Calculated properties

| Formula | Symmetry | Theory | Heat of formation [eV atom⁻¹] |
|---|---|---|---|
| Cd4Hg2S4TeSe | P1 | LDA | -0.5 |